{"formula": "Ta5S2", "sg": "I4/mmm", "xc": "rev-vdW-DF2", "density [g cm⁻³]": 13.60, "ΔE vs. competing phases [meV atom⁻¹]": 27, "electronic density of states at the Fermi level N(EF) [per eV per atom]": 0.43}
{"formula": "MgLiNaS2", "sg": "P3m1", "xc": "r2SCAN meta-GGA", "density [g cm⁻³]": 2.01, "ΔE vs. competing phases [meV atom⁻¹]": -13}